AlLi3As2 (Ibam, no. 72) by r2SCAN → average volume per atom 17.8 Å³ per atom